With MS-B86bl, we obtain for Si substituting for C (next to 3 Ti and 3 V) in Ti5V3C2N2 (Cm) (1 in 4) (remark: doubtful: it includes the strain energy of another functional's geometry) a substitution energy E_sub of 3.02 eV.
Calculations on a substitutional As impurity at the Se site in BeZn₃Se₄ (P4̄3m, No. 215) (substitution level 1/16) with MS-PBEl (remark: doubtful: it includes the strain energy of another functional's geometry) yield a substitution energy E_sub of 2.09 eV.
With BEEF-vdW, we obtain for a substitutional Mn impurity at the Rh site in ScRh₂CoB (P4/mmm, No. 123) (substitution level 1/12) (remark: doubtful: it includes the strain energy of another functional's geometry) a substitution energy E_sub of 1.01 eV.
Calculations on a substitutional Ag impurity at the Zn site (site 6 of 6) in ordered Cd₀.₂₅Zn₀.₇₅S₀.₅Te₀.₅ (Cm, No. 8) (substitution level 1/12) with PBEsol+D3 (remark: doubtful: it includes the strain energy of another functional's geometry) yield a substitution energy E_sub of 0.77 eV.